Within r2SCAN, a crystalline vanadium carbide gate on a-Al2O3 (remark: a learned potential made the glass) is found to have a work function of the metal surface exposed by separating the interface of 4.307 eV and an unrelaxed work of adhesion of 0.900 J/m2. a crystalline MoWN2 gate on a-Al2O3 was studied in r2SCAN (remark: a learned potential made the glass), where its work function of the metal surface exposed by separating the interface equals 4.754 eV and its unrelaxed work of adhesion equals 2.109 J/m2. Within r2SCAN, a crystalline HfNbN2 gate on a-HfSiO4, interfacial oxygen 2 nm⁻² (remark: a learned potential made the glass) is found to have a work function of the metal surface exposed by separating the interface of 4.713 eV and an unrelaxed work of adhesion of 2.774 J/m2. largely disordered CuTi on amorphous HfO2 with 4.5 O/nm² between them was studied in r2SCAN (remark: a learned potential made the glass), where its work function of the metal surface exposed by separating the interface equals 4.128 eV. Within r2SCAN, a Sc3Fe gate on a-HfO2 (remark: a learned potential made the glass) is found to have a work function of the metal surface exposed by separating the interface of 3.167 eV and an unrelaxed work of adhesion of 3.782 J/m2. crystalline Ni on amorphous HfO2 was studied in r2SCAN (remark: a learned potential made the glass), where its work function of the metal surface exposed by separating the interface equals 4.803 eV and its unrelaxed work of adhesion equals 1.398 J/m2. Within r2SCAN, a largely disordered AlPd gate on a-Al2O3, interfacial oxygen 7 nm⁻² (remark: a learned potential made the glass) is found to have a work function of the metal surface exposed by separating the interface of 4.990 eV. a crystalline Ru3Re gate on a-Al2O3, interfacial oxygen 2 nm⁻² was studied in r2SCAN (remark: a learned potential made the glass), where its work function of the metal surface exposed by separating the interface equals 5.229 eV and its unrelaxed work of adhesion equals 1.280 J/m2. crystalline Ta3Zr on amorphous HfO2 with 7 O/nm² between them was studied in r2SCAN (remark: a learned potential made the glass), where its work function of the metal surface exposed by separating the interface equals 4.179 eV and its unrelaxed work of adhesion equals 2.572 J/m2. crystalline TiZrN2 on amorphous ZrO2 with 4.5 O/nm² between them was studied in r2SCAN (remark: a learned potential made the glass), where its work function of the metal surface exposed by separating the interface equals 5.827 eV. Within r2SCAN, crystalline TaZrN2 on amorphous HfO2 (remark: a learned potential made the glass) is found to have a work function of the metal surface exposed by separating the interface of 4.211 eV and an unrelaxed work of adhesion of 1.180 J/m2. an Al3Sb gate on a-Al2O3 was studied in r2SCAN (remark: a learned potential made the glass), where its work function of the metal surface exposed by separating the interface equals 4.290 eV and its unrelaxed work of adhesion equals 1.536 J/m2. crystalline Hf3YC4 on amorphous ZrO2 with 2 O/nm² between them was studied in r2SCAN (remark: a learned potential made the glass), where its work function of the metal surface exposed by separating the interface equals 4.415 eV and its unrelaxed work of adhesion equals 4.154 J/m2. a crystalline Hf3YN4 gate on a-HfSiO4, interfacial oxygen 7 nm⁻² was studied in r2SCAN (remark: a learned potential made the glass), where its work function of the metal surface exposed by separating the interface equals 3.839 eV. Within r2SCAN, Lu3Zn on amorphous HfO2 (remark: a learned potential made the glass) is found to have a work function of the metal surface exposed by separating the interface of 3.141 eV and an unrelaxed work of adhesion of 4.135 J/m2. a TaSi3 gate on a-ZrO2 was studied in r2SCAN (remark: a learned potential made the glass), where its work function of the metal surface exposed by separating the interface equals 4.654 eV and its unrelaxed work of adhesion equals 1.892 J/m2. Within r2SCAN, a largely disordered Pt3Sr gate on a-Al2O3, interfacial oxygen 7 nm⁻² (remark: a learned potential made the glass) is found to have a work function of the metal surface exposed by separating the interface of 2.594 eV. Tl3W on amorphous HfSiO4 was studied in r2SCAN (remark: a learned potential made the glass), where its work function of the metal surface exposed by separating the interface equals 3.541 eV and its unrelaxed work of adhesion equals 0.236 J/m2. Within r2SCAN, a beryllium gate on a-HfSiO4 (remark: a learned potential made the glass) is found to have a work function of the metal surface exposed by separating the interface of 4.255 eV and an unrelaxed work of adhesion of 1.970 J/m2. Ru3Ga on amorphous HfO2 was studied in r2SCAN (remark: a learned potential made the glass), where its work function of the metal surface exposed by separating the interface equals 4.478 eV and its unrelaxed work of adhesion equals 1.414 J/m2. Within r2SCAN, a crystalline Nb3TiC4 gate on a-ZrO2, interfacial oxygen 7 nm⁻² (remark: a learned potential made the glass) is found to have a work function of the metal surface exposed by separating the interface of 5.585 eV. a largely disordered Sr3Cd gate on a-Al2O3 was studied in r2SCAN (remark: a learned potential made the glass), where its work function of the metal surface exposed by separating the interface equals 2.624 eV and its unrelaxed work of adhesion equals 2.936 J/m2. Within r2SCAN, crystalline V3NbC4 on amorphous Al2O3 (remark: a learned potential made the glass) is found to have a work function of the metal surface exposed by separating the interface of 4.080 eV and an unrelaxed work of adhesion of 0.995 J/m2. a Co3V gate on a-ZrO2 was studied in r2SCAN (remark: a learned potential made the glass), where its work function of the metal surface exposed by separating the interface equals 4.200 eV and its unrelaxed work of adhesion equals 2.364 J/m2. Within r2SCAN, a crystalline Cu3Nb gate on a-Al2O3, interfacial oxygen 2 nm⁻² (remark: a learned potential made the glass) is found to have a work function of the metal surface exposed by separating the interface of 4.806 eV and an unrelaxed work of adhesion of 2.965 J/m2. Within r2SCAN, a crystalline PtTa gate on a-ZrO2 (remark: a learned potential made the glass) is found to have a work function of the metal surface exposed by separating the interface of 4.587 eV and an unrelaxed work of adhesion of 3.713 J/m2. Within r2SCAN, an AlHf gate on a-Al2O3 (remark: a learned potential made the glass) is found to have a work function of the metal surface exposed by separating the interface of 3.756 eV and an unrelaxed work of adhesion of 2.388 J/m2. Within r2SCAN, a crystalline Re3Al gate on a-ZrO2, interfacial oxygen 4.5 nm⁻² (remark: a learned potential made the glass) is found to have a work function of the metal surface exposed by separating the interface of 5.082 eV and an unrelaxed work of adhesion of 2.334 J/m2. Within r2SCAN, a crystalline Hf3MoN4 gate on a-Al2O3 (remark: a learned potential made the glass) is found to have a work function of the metal surface exposed by separating the interface of 4.470 eV and an unrelaxed work of adhesion of 1.091 J/m2. Within r2SCAN, a V3Mo gate on a-ZrO2 (remark: a learned potential made the glass) is found to have a work function of the metal surface exposed by separating the interface of 3.953 eV and an unrelaxed work of adhesion of 3.745 J/m2. a crystalline MoW gate on a-HfSiO4, interfacial oxygen 7 nm⁻² was studied in r2SCAN (remark: a learned potential made the glass), where its work function of the metal surface exposed by separating the interface equals 5.283 eV and its unrelaxed work of adhesion equals 1.244 J/m2. a crystalline TaTiC2 gate on a-HfO2 was studied in r2SCAN (remark: a learned potential made the glass), where its work function of the metal surface exposed by separating the interface equals 3.504 eV and its unrelaxed work of adhesion equals 1.788 J/m2.